scalar-relativistic MP2 gives an isolated pair of neutral Br and Pt atoms (lowest electronic state found, relative to the separate atoms) (remark: not checked against measurements; lacks spin-orbit coupling, which matters here) an energy relative to the separated atoms at R = 1.8 Å of 0.712 eV, an energy relative to the separated atoms at R = 2 Å of -2.223 eV and an energy relative to the separated atoms at R = 2.2 Å of -2.950 eV.

HSE06 on r2SCAN geometries gives an In atom (neighbours O at 2.08, 2.10, 2.16, 2.20 and 2.25 Å; nearest metal Ga at 2.92 Å; 5.0 Å from the defect) at an O vacancy (charge +1; the missing O was bonded to 3 In; nearest metals In at 1.9 Å, In at 2.0 Å, In at 2.2 Å, Zn at 3.1 Å and In at 3.2 Å) in non-crystalline InGaZnO$_{4}$ (remark: a learned potential made the glass; it may ionize in a larger cell; this form is never the stable one in HSE06) a spin-up minus spin-down s-electron count in the atomic PAW sphere of 0.004 electrons, an α minus β p-electron population in the atom's PAW sphere of 0.002 electrons and a d spin density integrated over the atom's PAW sphere of 0.000 electrons.